GeSe in the amorphous state, reaction Ge-Ge + CH3OH → Ge-OCH3 + H-Ge of one molecule with one Ge-Ge bond, one typical site, d(Ge–Ge) = 2.47 Å, attacked Ge bound to 2 Se + 2 Ge, leaving Ge to 2 Se + 2 Ge, ∠(attacked–leaving–neighbor) = 91°, 102°, 151°
functional: rev-vdW-DF2 on r2SCAN+rVV10 geometries
remark: not checked against measurements; a learned potential made the glass
pre-reactive complex energy relative to the separated reactants (free molecule and empty glass): -0.71 eV

diamond (carbon), vanadium substitutional, total spin moment of 1 μB in the 0 charge state and 2 μB in the -1 charge state
functional: r2SCAN
remark: such values missed their lab check
Franck–Condon energy E_FC in final charge state 0, from the ground-state geometry of initial charge state -1: 0.04 eV
Huang–Rhys factor in charge state 0, starting from the geometry of charge state -1: 0.53
ħΩ (charge 0, 0/-1 configuration coordinate): 81 meV
Franck–Condon energy E_FC in final charge state -1, from the ground-state geometry of initial charge state 0: 0.05 eV
Huang–Rhys factor in charge state -1, starting from the geometry of charge state 0: 0.55
ħΩ (charge -1, 0/-1 configuration coordinate): 85 meV

hydroxylated hexagonal La2O3(0001) (10.0 OH nm⁻²), reaction OH* + tBuOH → OtBu* + H2O (surface group's replacement), 1.20 nm² simulation cell
functional: ωB97M-V//r2SCAN+rVV10
remark: not checked against measurements; the product isn't quite the equation's
E_rxn (separated products vs. separated reactants): -0.05 eV
ΔE_rxn from the separated reactants to the adsorbed products, prior to desorption: -0.56 eV
desorption energy of the gaseous product: 0.52 eV

Ga solute at the Σ9(114)[1-10] STGB in bcc Mo, solute on the most highly compressed Mo site, 0.84 nm² of boundary per solute atom
functional: r2SCAN
remark: this method missed its lab check
solute segregation energy, referenced to a substitutional site in bulk Mo (negative values favour segregation): -0.81 eV